Computed values

PBEsol+SOC gives fcc lanthanum(III) hydride a density of states within about 0.2 eV of the Fermi level of 0.034 states/eV per atom.
DFT (LDA) predicts that Cr2Tl (space group I4/mmm, no. 139) (+3% biaxial strain in the (001) plane) has a density of states within about 0.2 eV of the Fermi level of 1.010 states/eV per atom and a mean Fermi velocity of 2.778 10⁵ m/s.
DFT (PBE) predicts that SrHfBr2 (space group P-3m1, no. 164) has a density of states within about 0.2 eV of the Fermi level of 0.463 states/eV per atom and a mean Fermi velocity of 3.132 10⁵ m/s.
DFT (r2SCAN) predicts that NbMoS4 (space group P-6m2, no. 187) has a density of states within about 0.2 eV of the Fermi level of 0.415 states/eV per atom.
DFT (PBEsol) gives Ni2InSn (space group P4mm) (at 4 GPa) a density of states within about 0.2 eV of the Fermi level of 0.390 states/eV per atom and a mean Fermi velocity of 5.916 10⁵ m/s.
DFT (LDA) predicts that FeCo2Ni (space group P4/mmm, no. 123) (on the lattice of FePt2Ni) has a density of states within about 0.2 eV of the Fermi level of 1.219 states/eV per atom, a spin polarisation near the Fermi level of -73.73 % and a largest spin moment on one atom of 2.772 μB.
DFT (PBEsol) predicts that Co7Pd3 (space group P3m1, no. 156) (+1% uniaxial strain along [1-100]) has a density of states within about 0.2 eV of the Fermi level of 0.934 states/eV per atom, a spin polarisation near the Fermi level of -67.56 % and a largest spin moment on one atom of 1.892 μB.
DFT (PBEsol) predicts that WPtPd (space group Imm2, no. 44) (-3.6% biaxial strain in the (001) plane) has a density of states within about 0.2 eV of the Fermi level of 0.531 states/eV per atom, a mean Fermi velocity of 5.279 10⁵ m/s, an energy relative to the unstrained cell of 74.76 meV/atom and a mean in-plane stress, positive in tension of -23.43 GPa.
MS2 predicts that Ge2In2Te5 (space group P-3m1) (remark: doubtful) has a density of states within about 0.2 eV of the Fermi level of 0.168 states/eV per atom.
DFT (r2SCAN) gives IrNiSi (space group F-43m, no. 216) a density of states within about 0.2 eV of the Fermi level of 0.818 states/eV per atom and a mean Fermi velocity of 3.617 10⁵ m/s.
DFT (r2SCAN) gives HfN (hafnium(III) nitride) (space group P63/mmc, no. 194) a density of states within about 0.2 eV of the Fermi level of 0.240 states/eV per atom.
PW91 predicts that Ag3Sb (space group Pm-3m, no. 221) (at 5 GPa) has a density of states within about 0.2 eV of the Fermi level of 0.278 states/eV per atom.
DFT (PBEsol) predicts that RbCuVN2 (space group P-4m2) has a density of states within about 0.2 eV of the Fermi level of 0.395 states/eV per atom, a spin polarisation near the Fermi level of 52.30 % and a largest spin moment on one atom of 0.855 μB.
DFT (PBE) gives InGa2As2Sb (space group P3m1, no. 156) (+1.5% biaxial strain in the (0001) plane) (remark: doubtful) a density of states within about 0.2 eV of the Fermi level of 0.026 states/eV per atom.
revTPSS gives Pb5C4Ge (space group R3m, no. 160) (at 5 GPa) a density of states within about 0.2 eV of the Fermi level of 0.190 states/eV per atom.
DFT (PBEsol) gives bcc elemental tantalum a density of states within about 0.2 eV of the Fermi level of 1.306 states/eV per atom and a mean Fermi velocity of 6.119 10⁵ m/s.